r²SCAN predicts that Na2Be3O4 (C2, No. 5) has an E_f of -2.4 eV atom⁻¹.

HSE gives YInSb2O8 (P2/c, No. 13) a calculated energy gap of 3.6 eV.

GW (G₀W₀@r2SCAN) gives Li2CN2 (lithium cyanamide) (I4/mmm, No. 139) (start: r²SCAN) a calculated energy gap of 6.4 eV.

r2SCAN+D4, averaged at 300 K predicts that Ge3Te2Se (P3m1) has an avg. m_h* of 0.63 m₀.

r²SCAN predicts that ReO2 (Pbcn) has a density of 11.61 g/cm3, an energy relative to competing phases of -75 meV/atom and a cohesive energy per atom of 6.05 eV atom⁻¹. Measurements on ReO2 (Pbcn) find a density of 11.4 g/cm³ (orthorhombic, 298 K).

optB86b-vdW predicts that (NO2)PF6 (C2/m, No. 12) has a V/N of 12 Å3/atom.

HSE predicts that TlSbS2 (thallium antimony sulfide) (Cm, No. 8) has a calculated energy gap of 0.5 eV. Experimentally, TlSbS2 (P-1) has a band gap of 1.42 eV (thermal gap, conductivity vs temperature).

r2SCAN+rVV10 predicts that CsNaTiO3 (Cmcm, No. 63) has a density of 4.50 g/cm3, an energy relative to competing phases of -11 meV/atom and a cohesive energy per atom of 5.26 eV atom⁻¹.

r²SCAN gives ThB6 (thorium hexaboride) (Pm-3m, No. 221) a r2SCAN plasma frequency of 6.59 eV, an electrical resistivity of a square nanowire 8 nm wide at room temperature (r2SCAN) of 20.4 μΩ-cm, a ρ_ph(77 K) from Ziman's formula with r2SCAN of 0.91 μΩ-cm, a phonon-limited (1/ρ)(dρ/dT) at room temperature from r2SCAN of 0.48 % per K, an electron mean free time in the Drude model at room temperature of 16.9 fs and a resistivity anisotropy ρ_max/ρ_min (r2SCAN) of 1.

DFT-LDA gives BaHCl (P4/nmm) an attenuation length at a wavelength of 30.4 nm from time-dependent DFT of 88.1 nm, an attenuation length at a wavelength of 58.4 nm from time-dependent DFT of 6.7 nm, a TDDFT reflectance at 30.4 nm of 0.56 %, a TDDFT reflectance at 58.4 nm of 15.1 % and an α⁻¹(30.4 nm)/α⁻¹(58.4 nm) of 13.1.

r²SCAN gives Rb3PSe4 (R3c, No. 161) a calculated energy gap of 2.2 eV.

r²SCAN predicts that La3Bi (Pm-3m) has a V/N of 33 Å3/atom.